1. BrF4Ge2 (space group C2): r²SCAN+rVV10 hole mass (along b) 1.8 m_e, hole mass (along a) 6.0 m_e, hole mass (normal to the ab plane) 18 m_e
2. lead thorium iodide (PbThI6) (space group P-31c): r²SCAN+rVV10 hole mass (in the ab plane) 0.72 m_e, hole mass (along c) 0.58 m_e
3. calcium telluride (Ca6Te5) (space group C2/m): r²SCAN+rVV10 hole mass (at 6° from [101]) 1.1 m_e, hole mass (along b) 6.2 m_e, hole mass (at 6° from [10−1]) 7.2 m_e
4. CaLi2O4Si (space group I-42m): DFT-r2SCAN hole mass (in the ab plane) 2.9 m_e, hole mass (along c) 2.8 m_e
5. C4H7CdN3O6S (space group P-1): r²SCAN+rVV10 hole mass (at 14° from [10−1]) 1.4 m_e, hole mass (at 20° from [110]) 6.2 m_e, hole mass (at 23° from [1−11]) 11 m_e
6. hafnium nickel antimonide (Hf3Ni4Sb4) (space group I-42m): DFT-r2SCAN hole mass (in the ab plane) 0.61 m_e, hole mass (along c) 1.4 m_e
7. (NH4)3KCu2Cl8·4H2O (space group P-4): r²SCAN+rVV10 hole mass (in the ab plane) 2.3 m_e, hole mass (along c) 3.6 m_e
8. CuFe3Mn2O24P6 (space group P1): r²SCAN+U hole mass (at 11° from b) 3.2 m_e, hole mass (at 6° from the normal to the ab plane) 3.7 m_e, hole mass (at 21° from [110]) 19 m_e
9. Cr3TeI6Br (space group P3m1): r²SCAN+U+rVV10 hole mass (in the ab plane) 1.9 m_e, hole mass (along c) 1.0 m_e
10. ZnFeF5·2H2O (space group Imma): r²SCAN+U hole mass (along c) 1.9 m_e, hole mass (along b) 3.3 m_e, hole mass (along a) 9.6 m_e
11. lithium silver technetium bromide (LiAgTcBr6) (space group P-31c): r²SCAN+rVV10 hole mass (in the ab plane) 2.5 m_e, hole mass (along c) 1.1 m_e
12. SrFeO3 (space group C2221): r²SCAN+U hole mass (along b) 1.1 m_e, hole mass (along a) 3.8 m_e, hole mass (along c) 4.0 m_e